## the reaction cyclo[C(C(CH)(CH3))CHCHC(CH3)(O)CHCH]* + O* → cyclo[C(C(CH)(CH3))CCHC(CH3)(O)CHCH]* + OH* on Ru(10-11)
r2SCAN+rVV10//rev-vdW-DF2 results
remark: the same calculation in rev-vdW-DF2 missed its lab check
activation energy relative to the separately adsorbed reactants: 1.63 eV